KAg$_{2}$SbCl$_{6}$ [R$\bar{3}$, #148] / GGA-PBEsol / static ε$_{r}$ 14
PdGaAl [F$\bar{4}$3m, #216] / r²SCAN+rVV10 / formation energy -0.5 eV atom⁻¹
K$_{2}$GeBr$_{4}$ [C2/m, #12], +1% biaxial strain in the (001) plane / r2SCAN meta-GGA / volume per atom 32 Å^3/atom
ilmenite-type ZnSiO3 [R-3] / SevenNet-0 (machine-learned potential) / formation energy -2.2 eV atom⁻¹; vs measured: ZnSiO3 (phase not stated): formation enthalpy = -1262 kJ/mol
RbK5P2 [P3m1], +1.5% biaxial strain in the (0001) plane / HSE06 hybrid DFT (remark: without LO-TO splitting) / maximum zone-center phonon frequency (no LO-TO splitting) 176 cm⁻¹
Ge$_{3}$Si [Pmma, #51], +1.5% biaxial strain in the (010) plane / Tersoff (force field) / volume per atom 22 Å^3/atom
Sn$_{2}$CAs$_{4}$ [Aea2, #41] / vdW-DF2 / volume per atom 33 Å^3/atom
Ti$_{6}$Al$_{2}$N [P$\bar{3}$m1, #164] / GGA-PBEsol / B$_{0}$ 135 GPa